With r2SCAN, we obtain for near-interface trivalent silicon (two Si back bonds, one O back bond), SiO$_{2}$ on Si(001) (1.3 angstroms inside the silicon from interface 1) (remark: one site in one model; shallow levels aren't counted) a thermodynamically stable charge state with the Fermi level at the Si valence band maximum of 1 e and a q at E$_{F}$ = E$_{CBM}$ of Si of 0.00 e. With r2SCAN, we obtain for interstitial H near the interface of HfO2/SiO2 on Si(110) (1.7 Å into the amorphous SiO2 from interface 4, the lower (110) face of Si against SiO2, bonded to 1 O at charge +1, bonded to 2 Hf at charge -1) (remark: one site in one model; shallow levels aren't counted; its depth differs with its charge) a thermodynamically stable charge state with the Fermi level at the Si valence band maximum of 1 e and a q at E$_{F}$ = E$_{CBM}$ of Si of -1 e. Calculations on an O vacancy with added H near the interface of Si4O5N2 on Si(001) (0.3 Å into the amorphous Si4O5N2 from interface 1) with HSE06 (remark: one site in one model; shallow levels aren't counted; its depth differs with its charge) yield a thermodynamically stable charge state with the Fermi level at the Si valence band maximum of 1 e and a q at E$_{F}$ = E$_{CBM}$ of Si of -1 e. Calculations on H_i in the interfacial region of Si$_{3}$N$_{4}$ on Si(001) (depth 0.5 Å in Si (interface 1), bonded to 1 N in charge state +1 and to 1 Si in charge state -1) with HSE06 (remark: one site in one model; shallow levels aren't counted; its depth differs with its charge) yield a thermodynamically stable charge state with the Fermi level at the Si valence band maximum of 1 e and a q at E$_{F}$ = E$_{CBM}$ of Si of -1 e.